{"formula": "InCsS₂", "sg": "I4/mcm", "xc": "AM05", "volume [Å³ per atom]": 31}
{"formula": "In₂Ir₃CoZr₂", "sg": "C222", "case": "+3% (010) biaxial strain", "xc": "HSEsol", "volume [Å³ per atom]": 17}